Computed values

C12H8F6O3 in P-1; r²SCAN+rVV10; mh* (∥ a) 3.5 m₀
AuInSnS3 in #63; r²SCAN shifted to the HSE06 gap; calculated absorption edge offset above Eg 0.12 eV; photon energy at which the direct absorption coefficient reaches 10 μm⁻¹ 2.23 eV; direct-transition absorption coefficient α(589 nm) 4.5 per μm; ideal PCE at 0.5 μm absorber thickness (direct transitions only) 25.1 %
FeNi in #227; r2SCAN; ε2^inter(3 eV) 12; ε2^inter(5 eV) 6.2
Ti2TaZn2 in #139; r2SCAN; D(EF) 0.68 per eV per atom
YGeSe in #129; r2SCAN (remark: metallic, and in good metals electrons carry most of the heat); Pugh ratio (K/G) 1.62; vl 4.89 km s⁻¹; vt 2.84 km s⁻¹; average sound speed v_avg 3.15 km s⁻¹; Debye temperature θD 332 K; minimum lattice thermal conductivity 0.74 W m-1 K-1
BiInBr6 in C2; r²SCAN+rVV10; In quadrupolar coupling magnitude 14.5 MHz; highest-frequency In NQR line 2.39 MHz
NiThF6 in #225; r²SCAN+U; Bader partial charge averaged over Ni sites 1.55 e; Bader partial charge averaged over Th sites 3.03 e; Bader partial charge averaged over F sites -0.76 e
CsScCl3 in #194; r²SCAN+rVV10; mean Bader atomic volume of cesium 36.4 Å^3; mean Bader atomic volume of scandium 11.1 Å^3; mean Bader atomic volume of chlorine 30.4 Å^3
ordered Hg0.8Cd0.2Se in #156; r²SCAN+rVV10; formation energy per atom -0.3 eV/atom
HfPt2Zn in #139; r2SCAN; D(EF) 0.087 per eV per atom
ZnCoTi(PO4)3 in #161; r²SCAN+U; bulk elastic modulus 147 GPa
Ta3SeBr6Cl in P3m1; r²SCAN+SOC; valence-band spin splitting 9 meV; spin-splitting parameter α of the valence band 0.09 eV Å; SOC-induced conduction-band spin splitting 20 meV; spin-splitting coefficient αCB 0.12 eV Å
MgIrPtZn in #216; r2SCAN; Ir 5d PDOS at EF (states/eV/Ir atom) 0.48; Pt 5d PDOS at EF (states/eV/Pt atom) 0.20; Zn 3d PDOS at EF (states/eV/Zn atom) 0.012
TlAgFeBr4 in #82; HSE06; magnitude of the largest Fe magnetic moment within atomic spheres 3.57 μB
ordered ScAs0.5P0.5 in #166; r2SCAN; C11 179 GPa; C12 49.9 GPa; C13 62.2 GPa; C33 167 GPa; C44 77.0 GPa; C14 17.0 GPa
Ti2MoNi in #225; r2SCAN; CIELAB lightness 79; a* 3; b* value -6; chroma in the CIE L*a*b* colour space 7
Rb2SiF6 in Fm-3m; r2SCAN; ∂Eg/∂p 240 meV/GPa; calculated slope of Eg versus the natural logarithm of volume -5.31 eV; calculated V(∂Eg^dir/∂V) -5.31 eV; bulk modulus B 22.1 GPa
Na5MoO4N in Cmcm; r2SCAN; Bader partial charge averaged over Na sites 0.86 e; Bader partial charge averaged over Mo sites 2.50 e; Bader partial charge averaged over O sites -1.36 e; Bader partial charge averaged over N sites -1.37 e
C13H15CuN3O5 in #7; r²SCAN+rVV10; ∂Eg/∂p 1.4 meV/GPa; calculated slope of Eg versus the natural logarithm of volume -0.02 eV; calculated V(∂Eg^dir/∂V) -0.06 eV; bulk modulus B 13.5 GPa
HgNi2Br6 in #162; r²SCAN+U+rVV10; in-plane electron effective mass m*ab 15 m₀; electron effective mass along c 50 m₀
Ti4Pd3Pt in #47; r2SCAN; formation energy per atom -0.6 eV/atom
BaCa2MgTe4 in #63; r²SCAN+SOC; valence-band spin splitting 0.00 meV; spin-splitting parameter α of the valence band 0.00 eV Å; SOC-induced conduction-band spin splitting 0.00 meV; spin-splitting coefficient αCB 0.00 eV Å
Ra2NiCl6 in #225; r²SCAN+U+rVV10; calculated Eg^dir 3.31 eV; calculated electronic band gap Eg with SOC included 3.21 eV
C22H20Mn2N4O12P2 in #2; HSE06; calculated Eg^dir 3.03 eV